Simulation summary

According to MACE-MPA-0 (machine-learned potential), In4PSb3 (No. 25) has a ΔH_f of -0.13 eV/atom.